| compound | space group | system | theory | remark | result |
|---|---|---|---|---|---|
| silicon carbide | F-43m, no. 216 | carbon recoil atom, one simulation of a primary knock-on atom with 4 bonds to silicon, 0 K cell of 184 atoms, launched with 46.9 eV roughly 3° off [-1-1-1] and 3° from head-on toward a bonded neighbor, launch line passing 0.1 Å from the silicon atom 1.9 Å ahead | r2SCAN | not checked against measurements | excess energy of the relaxed damaged cell over the undamaged cell 14.46 eV |
| an isolated pair of neutral Li and Co atoms | - | lowest electronic state found, head-on collision, by centre-of-mass energy | scalar-relativistic MP2 | not checked against measurements | minimum interatomic separation R_min in a collision at 1000 eV 0.2598 angstrom; minimum interatomic separation R_min in a collision at 3000 eV 0.1511 angstrom |
| gas-phase dissociative ionization e⁻ + SnMe(OMe)2 → SnMe(OMe) + OCH3⁺ (rearranged) + 2 e⁻ | - | - | ωB97M-V//ωB97X-D3(BJ) | not checked against measurements | thermochemical onset at 0 K 8.94 eV |
| isolated system of one neutral arsenic atom and one neutral tellurium atom | - | lowest state found, head-on (180° c.m. scattering), c.m. energies | scalar-relativistic MP2 | not checked against measurements | minimum interatomic separation R_min in a collision at 1 eV 1.884 angstrom; minimum interatomic separation R_min in a collision at 3 eV 1.812 angstrom; minimum interatomic separation R_min in a collision at 10 eV 1.653 angstrom; minimum interatomic separation R_min in a collision at 30 eV 1.437 angstrom; minimum interatomic separation R_min in a collision at 100 eV 1.154 angstrom; minimum interatomic separation R_min in a collision at 300 eV 0.909 angstrom |
| shorted SrRuO3(001)/BaTiO3(001)/SrRuO3(001) MFM stack (tetragonal P4mm ferroelectric, SrO electrode termination) | - | t_FE = 17 cation layers, TiO2-terminated, film strain ε_xx = ε_yy = -2%, cubic perovskite SrRuO3 strained to the FE lattice, sharp interfaces, single domain | r2SCAN+rVV10 | the same calculation in HSE06 missed its lab check; sensitive to spin; a band edge is near the Fermi level in r2SCAN+rVV10, so carriers may spill into the film | E_C − E_F at the interface that the polarisation points away from 1.38 eV; electron SBH at the interface on the head side of the polarization vector 0.14 eV; hole barrier Φ_h at the interface with negative bound polarization charge 0.88 eV; p-type SBH (polarization into the interface) 2.12 eV |
| CCCCC adsorbed on Si-terminated MnP-type RhSi(011) (axes b < a < c) | - | - | optB88-vdW//rev-vdW-DF2 | the same calculation in rev-vdW-DF2 missed its lab check | formation energy w.r.t. CH4(g) + H2(g) 10.07 eV |
| beta-Si3N4 | P63/m | Zn on Si's site, charge 0, spin 1, about Cs symmetry, nucleus: N with 2 Si at 1.73 Å and 1 Zn at 1.99 Å, 3.05 Å from the atom with the most spin | DD-PBE0 on HSE06 geometries | - | ¹⁴N isotropic hyperfine coupling constant 11.4 MHz; ¹⁴N anisotropic hyperfine constant b (A∥ = a + 2b) 17.1 MHz; ¹⁴N quadrupole coupling constant e²qQ/h 4.27 MHz; net unpaired spin inside the atomic Voronoi polyhedron 0.709 electrons |
| amorphous In-Ga-Zn oxide (In:Ga:Zn = 2:1:3) | - | In atom (neighbours O at 2.07, 2.09, 2.16 and 2.51 Å; nearest metal Ga at 2.96 Å; 2.2 Å from the defect) at an O vacancy holding one H (charge 0; as H on metal; the missing O was bonded to 2 In, 1 Ga and 1 Zn; nearest metals Zn at 2.1 Å, In at 2.2 Å, In at 2.2 Å, Ga at 2.2 Å and Zn at 3.4 Å) | HSE06 on r2SCAN geometries | a learned potential made the glass; this form is never the stable one in HSE06 | spin-up minus spin-down s-electron count in the atomic PAW sphere 0.053 electrons; p-projected spin density integrated over the atomic PAW sphere 0.066 electrons; atomic d spin population ρ_d within the PAW radius 0.011 electrons |
| aqueous cleavage of the Hf-O bond of Hf(OH)3-OTi(OH)3 (a cluster model of doped or mixed HfO2) by HF with H3O⁺ | - | 1 M pre-complexed etchant, +3 explicit H2O, new metal-ligand bond forms first | r2SCAN-D4/SMD//B3LYP-D4 | this method missed its lab check; includes the metal's uptake of water; the metal may hold too few waters; forms with a further bridge, which can be much lower, were left out | G_rel of the reactant complex (RC) at 25 °C, with the infinitely separated reactants set to zero -86.7 kJ/mol; ΔG of TS1 for Hf-F bond formation at 25 °C with respect to the separate reactants -46.9 kJ/mol; Gibbs energy change at 25 °C from the separated reactants to the first intermediate (bond uncleaved, metal bearing a new group other than water) -118.9 kJ/mol; G_rel of intermediate 2 after coordination of a new non-water ligand to the metal and before bond cleavage (25 °C, reference: separated reactants) -71.9 kJ/mol; G(product complex) − G(separated reactants) at 25 °C -80.9 kJ/mol |
| gas-phase dissociative ionization e⁻ + APTES → CH3CH2OSi(CH2CH2CH2)(OCH2CH3)2 + NH2⁺ + 2 e⁻ | - | parent molecule: (3-aminopropyl)triethoxysilane | PBE0-D3(BJ)//ωB97X-D3(BJ) | not checked against measurements | thermochemical onset at 0 K 14.63 eV |
| gas-phase dissociative ionization e⁻ + ScH(OMe)2 → Sc(OMe)2⁺ + H + 2 e⁻ | - | - | ωB97M-V//ωB97X-D3(BJ) | not checked against measurements | thermochemical onset at 0 K 8.80 eV |
| clean Ir(111) | - | intact adsorbed CoCp(CO)2, adsorbed at an areal density of 0.98/nm² | r2SCAN on r2SCAN+rVV10 geometries | partly dissociated, with a bond stretched by over 18%; at best metastable, as a reacted form is lower | work function of the adsorbate-covered surface 4.61 eV |
| initially bare TiN(100), then modified (N replaced by 2 O: 1.4 per nm²) | - | recoil ejection of O from the surface, kick along the outward normal to the O atom, which has 1 O-Ti bond to the surface and is outermost, 0.71 nm² cell at 0 K | r2SCAN molecular dynamics | not checked against measurements | estimated outward translational energy of the desorbed O atom after a recoil of 8.362 eV 0.22 eV; estimated outward translational energy of the desorbed O atom after a recoil of 10.8 eV 2.90 eV |
| 4H-SiC:Al (P63mc, 1.56% of Si sites, [Al] = 7.6×10²⁰ cm⁻³) | - | neutral dopant in a periodic supercell, hexagonal site with 4 C neighbors, undoped r2SCAN lattice parameters, 3m site symmetry, without SOC | r2SCAN | not checked against measurements; another form is close in energy, and other methods may prefer it | change in energy with doping of the lowest level arising from valence band edge splitting -0.351 eV; share of the valence-band-edge spectral weight in the lowest split level 8 %; shift of the second-lowest VBM sublevel (doped − undoped) 0.066 eV; SW of the 2nd-lowest VBM sublevel 92 % |
| clean Ru(0001) | - | reaction HfCl4 → HfCl4* (between the inhibitors) at a full inhibitor layer of ethanol (bound by EtOH → C2H5O* + ½ H2; 5.7 per nm²), 10 Pa gas pressure, 1.57 nm² cell | transition-state theory on r2SCAN+rVV10 | not checked against measurements; from a constrained structure, not a true saddle; the inhibitors move aside, over an unknown barrier; the top may be a constrained point on the way into the layer; with estimated vibrations | log10 of the net turnover frequency in s⁻¹ at 150 °C, neglecting competing reactions -0.1; log10 of the net turnover frequency in s⁻¹ at 250 °C, neglecting competing reactions -0.2; log10 of the net turnover frequency in s⁻¹ at 350 °C, neglecting competing reactions -0.2 |
| the reaction MoOI2* → MoOI* + I* on Mo(110) precovered with 10.7 O per nm² | - | 1.12 nm² cell | r2SCAN+rVV10//rev-vdW-DF2 | this method puts whole depositions too far uphill; the layer rearranges into a higher form than its reference, and a lower one may exist; an adsorbed state may be short-lived; the layer has a lower arrangement that the search missed | reaction energy at infinite separation of the adsorbed species -0.56 eV |
| a-InGaZnO4 at a low density of 5.24 g/cm³ | - | Zn atom (bonded to 4 O; 2.96 Å from the defect) at an O vacancy (charge +2; the missing O was bonded to 1 In, 1 Ga and 1 Zn; nearest metals In at 2.2 Å, Zn at 2.7 Å, Ga at 2.8 Å, Zn at 3.0 Å and Zn at 3.2 Å) | HSE06 on r2SCAN geometries | such values missed their lab check; a learned potential made the glass | ⁶⁷Zn quadrupole coupling C_Q (eQV_zz/h) -18.6 MHz |
| interstitial N at the coincidence interface of tetragonal MoSi2(110) with Ru(0001) | - | one solute per 1.24 nm² of interface, lattice-matched at 7:19 surface cells with a 4.2° twist, mismatch strain of 1.6% and 1.3% taken up by Ru | RPBE | the same calculation in r2SCAN missed its lab check; an idealized interface, with no sites tried inside the Ru; the conductor would break within itself first | free-surface minus interface segregation energy per solute atom (Rice-Wang, negative = embrittling), with the solute on the MoSi2 fracture surface -1.95 eV |
| the gas-phase reaction GeH3(iPr) → GeH2 + C3H8 | - | - | transition-state theory on ωB97M-V//PBE0-D3(BJ) | not checked against measurements | log10(k∞/s⁻¹) at 200 °C -14.4; log10(k∞/s⁻¹) at 300 °C -9.5; log10(k∞/s⁻¹) at 400 °C -6.0 |
| SiCl3F adsorbed on CsCl-type RuSi(110) with Ru/Si termination | - | - | rev-vdW-DF2 | this method missed its lab check on binding energies | adsorption Gibbs free energy ΔG_ads(T, p) at T = 200 °C and p = 10 Pa, harmonic approximation 0.81 eV; adsorption Gibbs free energy ΔG_ads(T, p) at T = 300 °C and p = 10 Pa, harmonic approximation 1.05 eV; adsorption Gibbs free energy ΔG_ads(T, p) at T = 400 °C and p = 10 Pa, harmonic approximation 1.28 eV |
| tetragonal (P42/nmc) HfO2 doped with 12.5 at.% Ce (cation basis) | - | epitaxial constraint: polar phase (001), biaxial strain 0%, orientation of lowest energy for this phase, 1 SQS, Hf28Ce4O64 | PBEsol | not checked against measurements; the tetragonal cell is distorted, and is tetragonal only on average | minimum pseudocubic lattice parameter 5.071 angstrom; intermediate edge length of the pseudocubic cell 5.111 angstrom; length of the longest pseudocubic cell edge 5.266 angstrom |
| low-cristobalite SiO2(101) (NH2 coverage: 4.9 nm⁻²) | - | gain peak (mostly the symmetric C-H stretch of CH3 bonded to N) in the infrared difference spectrum (after less before, reacting groups only, field normal to the surface, 20 cm-1 line width) of the step N-H* + Hf(NEtMe)4 → N-Hf(NEtMe)3* + HNEtMe, A_cell = 1.6 nm² | r2SCAN+rVV10 | not checked against measurements; one of several forms of this termination; the product may have lower forms | increase in infrared intensity per cell (equivalent single line of the same height) 180 km/mol |
| the gas-phase reaction Se(NMe2)2 → Se(NMe2) + NMe2 | - | - | CCSD(T)//PBE0-D3(BJ) | not checked against measurements | bond-breaking enthalpy at 298 K 187.1 kJ/mol |
| gas-phase dissociative ionization e⁻ + AlEtCl2 → AlCl2⁺ + C2H5 + 2 e⁻ | - | - | ωB97M-V//ωB97X-D3(BJ) | not checked against measurements | thermochemical onset at 0 K 11.15 eV |